AlCa₂GaIr₂(001) (space group C2/c, no. 15) (4.2 Å film) was studied in r²SCAN+D3(BJ)+SOC (remark: doubtful: it includes the strain energy of another functional's geometry), where its surface energy equals 1.32 J/m2. Mn8Ga3Ge (space group Amm2) was studied in SevenNet-l3i5 (machine-learned potential), where its volume equals 13.2 Å³/atom. A neutral S monovacancy (V_S) (3-fold site) in Cu₂S₄Tl₂Zr (space group C2/m, no. 12) (27-atom cell, from the pure elements) was studied in PET-OMat-S (machine-learned potential), where its formation energy equals 2.93 eV. Within DFT (r2SCAN), CuGaPt₄(110) (space group C2/m, no. 12) (10.8 Å film) is found to have a density of states within about 0.2 eV of the Fermi level of 0.569 states/eV per atom. A neutral Ge vacancy (next to 1 Ge, 1 Si and 2 Sn) in SnGe5Si8 (space group Cm) (42-atom cell, from the pure elements) was studied in DFT (LDA) (remark: doubtful: it includes the strain energy of another functional's geometry), where its formation energy equals 1.94 eV. Within DFT (r2SCAN), a film, in (001) orientation, of AgMg₂Sr (about 13 Å thick, with Li for the outermost Mg) is found to have a work function of 2.81 eV. Within optB86b-vdW, BMg₂Pd₂Pt₄ (space group I4/mmm, no. 139) (remark: doubtful: it includes the strain energy of another functional's geometry) is found to have a formation energy of -0.65 eV/atom. The (110) surface of Al3PAsSb (space group C2221) (11.0 Å film) was studied in hybrid DFT (HSE06), where its ionization energy equals 4.47 eV. Co₂MoRh(112̄0) (space group P3m1, no. 156) (5.3 Å film) was studied in DFT (PBEsol), where its work function equals 4.44 eV. Within r²SCAN+rVV10, neutral antisite Mo on the Te sublattice (Mo_Te) (site 3 of 4) in MoTe₄V (space group P3̄m1, no. 164) (36-atom cell) (remark: doubtful: the moment doesn't fit the electron count, so bands are partly filled on this k-mesh) is found to have a net spin moment of the cell of 4.25 μB and a largest spin moment on one atom of 1.931 μB. A neutral Au monovacancy (V_Au) in AuCuMg₄Rh₂ (space group R3̄m, no. 166) (32-atom cell) was studied in WC, where its density of states within about 0.4 eV of the Fermi level equals 0.375 states/eV per atom. Within DFT (PBEsol), Mo₄Ta₂W₃(112̄0) (space group P3̄m1, no. 164) (8.9 Å film) is found to have a work function of 4.69 eV. ZrPtGa (space group P-62m) was studied in DFT (PBEsol), where its lattice constant a equals 7.099 Å, its lattice constant c equals 3.551 Å, its density equals 11.45 g/cm³, its mean distance to the nearest neighbour equals 2.674 Å and its mean distance from Ga to its 4 nearest neighbours equals 2.615 Å. A two-dimensional (2D) nanosheet of GeMgO₃ (space group P2₁/m, no. 11) (1 layer) was studied in mTASK, where its electron affinity equals 2.02 eV. AlMo(110) (space group Fd3̄m, no. 227) (8.7 Å film) was studied in v2-sregTM, where its density of states within about 0.2 eV of the Fermi level equals 0.626 states/eV per atom. Within DFT (r2SCAN), a neutral Mg monovacancy (V_Mg) in Ac₂MgO₄ (space group I4/mmm, no. 139) (35-atom cell) (remark: doubtful: the result may have an error that comes from the set-up or the analysis) is found to have a mean outward shift of the defect site's first shell of neighbours of 0.018 Å. InSiTe₃ (space group P3̄1m, no. 162) was studied in B1WC, where its computed widest gap near the Fermi level equals 1.176 eV and its computed gap between filled and empty levels equals 1.176 eV. CoGeO₃(001) (space group C2/c, no. 15) (7.4 Å film) was studied in hybrid DFT (HSE06), where its electron affinity equals 4.47 eV. Within SOGGA, the (11-20) surface of Zr2Pd3NiAl2 (space group P3m1) (6.3 Å film) (remark: doubtful: it includes the strain energy of another functional's geometry) is found to have a surface energy of 2.08 J/m2. Within r²SCAN+rVV10, a neutral Mg monovacancy (V_Mg) in Cs₂I₄Mg (space group I4/mmm, no. 139) (35-atom cell, from the pure elements) (remark: doubtful: it includes the strain energy of another functional's geometry) is found to have a formation energy of 5.11 eV. NbPt₅V₄(110) (space group P4/mmm, no. 123) (7.6 Å film) was studied in DFT (r2SCAN), where its density of states within about 0.2 eV of the Fermi level equals 1.132 states/eV per atom. Within hybrid DFT (HSE06), Au substituting for Ni in NiO (space group Fm-3m) (3.7% Au) (remark: not the ground state; doubtful) is found to have a computed widest gap near the Fermi level of 1.781 eV. In the lab, undoped NiO (rocksalt, Fm-3m) shows a band gap of 4.2 eV. Within hybrid DFT (HSE06), the (11-20) surface of MgPb3S4 (space group R-3m) (10.1 Å film) is found to have an ionization energy of 4.83 eV. Within DFT (r2SCAN), Ge₂V(112̄0) (space group P6₂22, no. 180) (8.7 Å film) is found to have a work function of 4.35 eV.